Computed values

Cr4Ga (space group I4/m), (101) surface, 7.9 Å film; GGA-PBEsol; density of states within about 0.2 eV of the Fermi level 0.749 states/eV per atom
Cu<sub>8</sub>Sb (space group I4/mmm); GGA-PBEsol; density of states within about 0.2 eV of the Fermi level 0.342 states/eV per atom; shear modulus (Hill average) 42.04 GPa; Young's modulus (Hill average) 115.2 GPa; elastic constant C11 220.1 GPa; elastic constant C12 89.68 GPa; elastic constant C13 130.1 GPa
TiNb<sub>10</sub> (space group C2/m), (001)-oriented surface, 6.2 Å thick layer; HISS; density of states within about 0.2 eV of the Fermi level 0.861 states/eV per atom
PtNi<sub>4</sub> (space group I4/m), (110)-oriented surface, 8.0 Å thick layer; GGA-PBEsol; density of states within about 0.2 eV of the Fermi level 1.658 states/eV per atom; spin polarisation near the Fermi level -68.83 %; largest spin moment on one atom 0.791 μB
IrCu<sub>3</sub>Al<sub>6</sub>, (11-20)-oriented slab, with a thickness of about 8 Å; r²SCAN; density of states within about 0.2 eV of the Fermi level 0.256 states/eV per atom
Ag<sub>8</sub>Ge, (100)-oriented slab, t ≈ 9 Å, outermost Ag atoms replaced with Li; GGA-PBEsol (remark: doubtful); density of states within about 0.2 eV of the Fermi level 0.424 states/eV per atom
CaAu<sub>2</sub>AgZn<sub>2</sub> (space group P-3m1), (10-10)-oriented surface, 7.7 Å thick layer; HSE06 (remark: doubtful); density of states within about 0.2 eV of the Fermi level 0.257 states/eV per atom
Lu2Pt (space group Pnma), (010) surface, 9.2 Å film; GGA-PBEsol; density of states within about 0.2 eV of the Fermi level 0.932 states/eV per atom
MgZrRuRh (space group F-43m); HSE03; density of states within about 0.2 eV of the Fermi level 0.486 states/eV per atom; mean Fermi velocity 6.537 10⁵ m/s
Ir<sub>3</sub>Ni (space group Pmmm), (110)-oriented surface, 4.4 Å thick layer; HSE06; density of states within about 0.2 eV of the Fermi level 0.996 states/eV per atom
Ti<sub>2</sub>NbB<sub>4</sub> (space group Immm); v2-sregTM; density of states within about 0.2 eV of the Fermi level 0.302 states/eV per atom
TaNb<sub>2</sub>W<sub>3</sub> (space group P4/mmm); LDA; density of states within about 0.2 eV of the Fermi level 0.673 states/eV per atom